compound & symmetry & system & theory & result \\
\hline
triclinic Bi₇CoSb₂₄Se₄₈ & P1 & - & r²SCAN+rVV10 & average volume per atom 28.3 Å³ per atom \\
rhombohedral La₄SSb₃ & R3̄m & (011̄5) face & r2SCAN & surface formation energy 0.68 J/m^2 \\